{"formula": "21R-SiC", "sg": "R3m", "xc": "non-SCC DFTB (tight binding)", "ΔE relative to P63mc (form 1) [meV per atom]": 0.57}
{"formula": "4H-ZnS", "sg": "P6_3mc", "case": "starting from P63mc structure 2", "xc": "Stillinger-Weber (force field)", "ΔE relative to P63mc (form 1) [meV per atom]": -0.02}